DFT results

La₂CoZn₁₆ (#160) / DFT-r2SCAN / states at the Fermi level per eV per atom of its element (La 5d) 0.79 / states at the Fermi level per eV per atom of its element (La 4f) 0.096 / states at the Fermi level per eV per atom of its element (Co 3d) 1.38 / states at the Fermi level per eV per atom of its element (Zn 3d) 0.007
KBa2P5 (Cmc21) / r2SCAN+rVV10 / formation energy -0.90 eV per atom